DFT results

GdNi12B6 (R-3m, no. 166) by r2SCAN meta-GGA → formation energy -0.39 eV atom⁻¹